Simulation summary

formula; space group; case; theory; result
Ca2Zn3Al; P63/mmc; (10-10) surface, 9.6 Å film; PBEsol; work function 2.88 eV
BaNb7O9; P4/mmm; -; HSE12s; N(E) within ~0.4 eV of EF 0.162 states/eV per atom
Ir2Rh3; P2_1/m; (010) surface, 3.8-Å-thick slab; PET-OMAD-S (machine-learned potential); surface formation energy 2.74 J/m^2
Pb4SSe2Te; P4/mmm; (110) surface, 15.4-Å-thick slab; HSE06; "mean NN distance 2.948 Å; z_max − z_min of the slab's atomic positions 12.96 Å; separation of the closest pair of atoms 2.778 Å"